Task: estimate the HSE06 + spin-orbit coupling result for holes in the valence band of rock salt CdS.
Answer: absolute Seebeck coefficient S(T = 300 K) at doping level N = 1e+18 cm⁻³ 743 uV/K, absolute Seebeck coefficient S(T = 300 K) at doping level N = 1e+19 cm⁻³ 545 uV/K, absolute Seebeck coefficient S(T = 300 K) at doping level N = 1e+20 cm⁻³ 347 uV/K and absolute Seebeck coefficient S(T = 300 K) at doping level N = 1e+21 cm⁻³ 150 uV/K

Task: estimate the r2SCAN + spin-orbit coupling result for mobile electrons in CaAgAlF6 (space group P-31c, #163).
Answer: absolute Seebeck coefficient S(T = 300 K) at doping level N = 1e+18 cm⁻³ -430 uV/K, absolute Seebeck coefficient S(T = 300 K) at doping level N = 1e+19 cm⁻³ -236 uV/K and absolute Seebeck coefficient S(T = 300 K) at doping level N = 1e+20 cm⁻³ -78 uV/K

Task: estimate the HSE06 + spin-orbit coupling result for holes in Ag3Cu3P2S8 (space group P1).
Answer: absolute Seebeck coefficient S(T = 300 K) at doping level N = 1e+18 cm⁻³ 468 uV/K, absolute Seebeck coefficient S(T = 300 K) at doping level N = 1e+19 cm⁻³ 274 uV/K, absolute Seebeck coefficient S(T = 300 K) at doping level N = 1e+20 cm⁻³ 111 uV/K and absolute Seebeck coefficient S(T = 300 K) at doping level N = 1e+21 cm⁻³ 57 uV/K

Task: estimate the HSE06 + spin-orbit coupling result for holes in wolframite-type InVO4 (space group P2/c).
Answer: absolute Seebeck coefficient S(T = 300 K) at doping level N = 1e+18 cm⁻³ 610 uV/K, absolute Seebeck coefficient S(T = 300 K) at doping level N = 1e+19 cm⁻³ 414 uV/K, absolute Seebeck coefficient S(T = 300 K) at doping level N = 1e+20 cm⁻³ 233 uV/K and absolute Seebeck coefficient S(T = 300 K) at doping level N = 1e+21 cm⁻³ 96 uV/K